Q: What does SevenNet-0 (machine-learned potential) give for AgBi2F8 (space group C2/m)?
A: The Hill-averaged shear modulus G_H is 16.22 GPa, the E_VRH is 41.95 GPa, the ν (Hill average) is 0.293, the polycrystalline longitudinal elastic wave velocity v_l is 2.813 km s⁻¹, the transverse sound velocity v_t of the polycrystalline aggregate is 1.522 km s⁻¹ and the θ_D^el is 206.8 K.

Q: What does DFT-PBEsol give for InSc₇N₈ (space group P4/mmm, tetragonal)?
A: The Hill-averaged shear modulus G_H is 151.6 GPa, the E_VRH is 365.7 GPa, the elastic modulus C11 is 423.1 GPa, the elastic modulus C12 is 92.25 GPa and the elastic modulus C13 is 112.9 GPa.

Task: estimate the PET-OMAD-S (machine-learned potential) result for Al₂Ru₃Mo (space group P4/mmm, tetragonal).
Answer: Hill-averaged shear modulus G_H 108.9 GPa, E_VRH 282.3 GPa, elastic modulus C11 326.8 GPa, elastic modulus C12 171.2 GPa, elastic modulus C13 184.1 GPa and elastic modulus C33 342.1 GPa

Q: What does SevenNet-l3i5+D3(BJ) (machine-learned potential) give for CsIF (space group I4/mmm, tetragonal)?
A: The Hill-averaged shear modulus G_H is 5.82 GPa, the E_VRH is 15.64 GPa, the elastic modulus C11 is 21.32 GPa, the elastic modulus C12 is 11.49 GPa, the elastic modulus C13 is 12.86 GPa and the elastic modulus C33 is 39.12 GPa.

Q: What does MACE-MPA-0 (machine-learned potential) give for CoFe₅MnGe (space group Pm, monoclinic)?
A: The Hill-averaged shear modulus G_H is 67.83 GPa, the E_VRH is 179.4 GPa, the highest phonon frequency at q = 0 for the cell used in the calculation is 279.5 cm^-1, the mixing energy relative to Fe₆CoGe and Mn₆CoGe in the R3̄m structure is 18.64 meV atom⁻¹, the ν (Hill average) is 0.323 and the polycrystalline longitudinal elastic wave velocity v_l is 5.633 km s⁻¹.

Task: estimate the SevenNet-l3i5 (machine-learned potential) result for NiCa₆Sb₂ (space group P6̄2m, hexagonal).
Answer: Hill-averaged shear modulus G_H 14.42 GPa, E_VRH 37.56 GPa, elastic modulus C11 50.40 GPa, elastic modulus C12 20.50 GPa, elastic modulus C13 23.87 GPa and elastic modulus C33 47.52 GPa

Q: What does MACE-MPA-0 (machine-learned potential) give for CuNiMg₂ (space group Fm3̄m, cubic)?
A: The Hill-averaged shear modulus G_H is 28.85 GPa, the E_VRH is 76.47 GPa, the elastic modulus C11 is 86.44 GPa, the elastic modulus C12 is 66.20 GPa, the elastic modulus C44 is 56.21 GPa and the ν (Hill average) is 0.325.

Task: estimate the PET-OMat-S (machine-learned potential) result for ZnAgCr₄Te₅Se₃ (space group Cm, monoclinic).
Answer: Hill-averaged shear modulus G_H 19.51 GPa, E_VRH 52.49 GPa, highest phonon frequency at q = 0 for the cell used in the calculation 253.3 cm^-1, mixing energy relative to Cr₄AgZnTe₈ and Cr₄AgZnSe₈ in the F4̄3m structure 17.55 meV atom⁻¹, ν (Hill average) 0.345 and polycrystalline longitudinal elastic wave velocity v_l 3.706 km s⁻¹

Q: What does MEAM (force field) give for Co₄Fe₃Cr (space group Fmm2, orthorhombic)?
A: The Hill-averaged shear modulus G_H is 73.01 GPa, the E_VRH is 196.4 GPa, the highest phonon frequency at q = 0 for the cell used in the calculation is 314.0 cm^-1, the mixing energy relative to CrCo and FeCo in the Pmma structure is -17.62 meV atom⁻¹, the ν (Hill average) is 0.345 and the polycrystalline longitudinal elastic wave velocity v_l is 6.116 km s⁻¹.

Task: estimate the MACE-MPA-0 (machine-learned potential) result for CdZr₂Mg₂ (space group I4/mmm, tetragonal).
Answer: Hill-averaged shear modulus G_H 28.28 GPa, E_VRH 73.60 GPa, elastic modulus C11 97.10 GPa, elastic modulus C12 43.58 GPa, elastic modulus C13 53.52 GPa and elastic modulus C33 66.60 GPa

Task: estimate the EAM (force field) result for Mo₄Ta₅ (space group I4/mmm, tetragonal).
Answer: Hill-averaged shear modulus G_H 85.49 GPa, E_VRH 227.0 GPa, elastic modulus C11 313.7 GPa, elastic modulus C12 172.7 GPa, elastic modulus C13 173.2 GPa and elastic modulus C33 307.3 GPa

Task: estimate the MACE-MPA-0 (machine-learned potential) result for Ga3Al2P4Sb (space group R3m).
Answer: Hill-averaged shear modulus G_H 35.90 GPa, E_VRH 93.09 GPa, elastic modulus C11 126.2 GPa, elastic modulus C12 49.47 GPa, elastic modulus C13 47.48 GPa and elastic modulus C33 146.5 GPa

Q: What does DFT-HSE06 give for PbMgP₂ (space group I4̄2d, tetragonal)?
A: The Hill-averaged shear modulus G_H is 26.43 GPa, the E_VRH is 68.54 GPa, the elastic modulus C11 is 77.50 GPa, the elastic modulus C12 is 44.72 GPa, the elastic modulus C13 is 45.37 GPa and the elastic modulus C33 is 79.86 GPa.

Task: estimate the PET-OMat-S (machine-learned potential) result for Cu₄PdSc (space group F4̄3m, cubic).
Answer: Hill-averaged shear modulus G_H 42.54 GPa, E_VRH 114.8 GPa, elastic modulus C11 181.5 GPa, elastic modulus C12 99.96 GPa, elastic modulus C44 43.78 GPa and highest phonon frequency at q = 0 for the cell used in the calculation 326.6 cm^-1

Q: What does MACE-MPA-0 (machine-learned potential) give for Co4Ni (space group C2/m)?
A: The Hill-averaged shear modulus G_H is 111.2 GPa, the E_VRH is 283.8 GPa, the ν (Hill average) is 0.276, the polycrystalline longitudinal elastic wave velocity v_l is 6.341 km s⁻¹, the transverse sound velocity v_t of the polycrystalline aggregate is 3.526 km s⁻¹ and the θ_D^el is 526.7 K.

Q: What does PET-MAD-S 1.6 (machine-learned potential) give for Al3GaNPAs2 (space group Cm)?
A: The Hill-averaged shear modulus G_H is 55.42 GPa, the E_VRH is 138.6 GPa, the mixing energy relative to Ga₄NPAs₂ and Al₄NPAs₂ in the I4̄2m structure is -1.975 meV atom⁻¹, the ν (Hill average) is 0.251, the H_V (empirical estimate) is 8.369 GPa and the polycrystalline longitudinal elastic wave velocity v_l is 6.554 km s⁻¹.